Simulation summary

| crystal | symmetry | system | method | remark | result |
|---|---|---|---|---|---|
| N vacancy near the interface of Si3N4 deposited on the polar faces of GaN | - | 5.1 Å into the amorphous Si3N4 from interface 1, the Ga face, (0001), of GaN against Si3N4, total charge +1, reaction: among the atoms of the N vacancy + H2, a step that breaks Si-N, Si-N and H-H and forms H-Si, N-Si, Si-H, Si-H and Si-N | r2SCAN + transition-state theory with a kT/h prefactor | one path at one site in one model; a more direct path may be much lower; not checked against measurements | log10 of the ZPE-corrected forward rate constant in s⁻¹ at 125 °C 6.5; log10 of the ZPE-corrected forward rate constant in s⁻¹ at 400 °C 9.3 |
| low quartz (SiO2) | - | interstitial Pt, charge -1, spin 1/2, about C1 symmetry, nucleus: O with 2 Si at 1.60 to 1.63 Å, 3.17 Å from the atom with the most spin | PBEsol on HSE06 geometries | this charge is never the stable one | a_iso(¹⁷O) -11.9 MHz; b(¹⁷O) in A∥ = a + 2b -2.00 MHz; ¹⁷O nuclear quadrupole coupling e²Qq/h -5.30 MHz; ∫(ρ↑ − ρ↓) dV over the atom's Voronoi cell 0.019 electrons |
| gas-phase dissociative attachment (e + Ga(OAc)2 → OAc + Ga(OAc)⁻) | - | - | PBE0-D3(BJ)//ωB97X-D3(BJ) | not checked against measurements | thermochemical threshold at 0 K 2.12 eV |
| decomposition of adsorbed Al(N(CH3)2)Cl to surface-bound Al(N(CH3)2) and an adsorbed chlorine atom on the Al/Ni-terminated (110) surface of NiAl | - | - | harmonic transition-state theory on rev-vdW-DF2 | this method missed its lab check on barriers | base-10 logarithm of the forward reaction rate constant in s⁻¹ at 200 °C 3.4; base-10 logarithm of the forward reaction rate constant in s⁻¹ at 300 °C 5.3; base-10 logarithm of the forward reaction rate constant in s⁻¹ at 400 °C 6.6; log10 of the site-normalized backward rate constant in s⁻¹ at unit coverages, 300 °C 12.3 |
| Si(100)-p(2×2) (clean, buckled dimers) | - | C atom (bonded to H and 2 C; one of 2 alike) of intact adsorbed benzotriazole, adsorbed at a surface density of 0.85 × 10¹⁴ per cm² | r2SCAN ΔSCF on r2SCAN+rVV10 geometries | not checked against measurements; less sure, as electrons probably drifted into a level that the hole pulls down | core-level C 1s binding-energy shift (relative to C bonded to H and 2 C in gaseous benzotriazole, 1.38 and 1.39 Å from its heavy neighbours) -0.60 eV; final-state (screening) part of the C 1s shift (relative to C bonded to H and 2 C in gaseous benzotriazole, 1.38 and 1.39 Å from its heavy neighbours) -1.82 eV |
| Nb3Si2 | P4/mbm | crystal structure from r2SCAN | r2SCAN + SOC | - | ⟨vF⟩ 4.31 ×10⁵ m/s |
| La/F co-substituted polar orthorhombic ZrO2, La at 3.12% of the cation sublattice and F at 1.56% of the anion sublattice | - | stress-free, one Zr31LaO63F SQS, monodomain, 1 = long axis, 3 = polarization direction with fluorite as the nonpolar reference | LDA | not checked against measurements | elastic constant C11 386 GPa; elastic constant C22 386 GPa; elastic constant C33 363 GPa; elastic constant C23 134 GPa; elastic constant C13 126 GPa; elastic constant C12 162 GPa |
| process C2F3I(g) + e⁻ → C2F3(g) + I⁺(g) + 2e⁻ | - | parent molecule: trifluoroiodoethylene | CCSD(T)//ωB97X-D3(BJ) | - | thermochemical threshold at 0 K 13.12 eV |